Calculated properties

- RbKNaSb in F4̄3m, cubic, Sn substituting for Sb, 1 in 8: PET-OMat-S (machine-learned potential) substitution energy 1.45 eV
- BaCdOSe in P6₃mc, hexagonal, In substituting for Cd, 1 in 8: r²SCAN+D4 substitution energy 0.85 eV